Ca2ZnGa (Amm2) by DFT (r2SCAN) -> interband ε2 (3 eV) 6.5, interband ε2 (5 eV) 4.6